Computed values

Within PET-OMat-S (machine-learned potential), ordered AlAs0.5Sb0.5 (R3m) is found to have an elastic constant C44 of 29.02 GPa, a Poisson's ratio (Hill average) of 0.260, a Vickers hardness (empirical estimate) of 4.902 GPa, a longitudinal speed of sound in a polycrystal of 5.080 km/s, a transverse speed of sound in a polycrystal of 2.892 km/s and an elastic Debye temperature of 319.8 K.
ordered InSe0.75S0.25 (Cm) was studied in PBE+D3(BJ), where its mean electron effective mass equals 0.09 m_e.
ordered Sn0.25Si0.25Ge0.5(100) surface (Pmn21) (hydrogen-terminated film, 6.2 Å thick) was studied in DFT-PBE, where its electron affinity equals 3.32 eV.
Within PBE+D3(BJ), GaAlB2N4(010) surface (Cm) (t_film = 5.7 Å) is found to have an electron affinity of 2.88 eV.
A sheet of WSSe (P-3m1) (1 layer) was studied in r²SCAN+D3(BJ), where its mean electron effective mass equals 0.33 m_e.
An antimony substitutional on silicon (next to 4 Ni) in CoNi3Si8 (Pmmm) (substituted fraction x = 1/16) was studied in SevenNet-l3i5 (machine-learned potential), where its substitution energy equals 1.36 eV.
ordered Ga0.5Al0.5Sb (P-4m2) was studied in DFT-PBE, where its lattice constant a equals 4.399 Å, its lattice constant c equals 6.217 Å, its density equals 4.697 g/cm³, its mean distance to the nearest neighbour equals 2.693 Å and its mean distance from Sb to its 4 nearest neighbours equals 2.693 Å.
Within DFT-PBEsol, a hafnium substitutional on tungsten in CoWP (Pnma) (substituted fraction x = 1/8) is found to have a density of states within about 0.4 eV of the Fermi level of 0.636 states/eV per atom.
Within rev-vdW-DF2, Cd3S2Te(11-20) surface (P-3m1) (t_film = 4.0 Å) (remark: doubtful: it includes the strain energy of another functional's geometry) is found to have a surface energy of 0.34 J/m2.
Within PW91, the (100) surface of Ca2Bi (I4/mmm) (12.1 Å film) is found to have a work function of 3.05 eV.
Within PBE+D3, a neutral indium self-interstitial in ordered InP0.5As0.5 (P3m1) (32-atom supercell, referenced to the pure elements) (remark: doubtful: it includes the strain energy of another functional's geometry) is found to have a formation energy of 2.13 eV.
MoReS4 (Pm) was studied in PBE+D3(BJ), where its mean spacing of the layers equals 6.013 Å.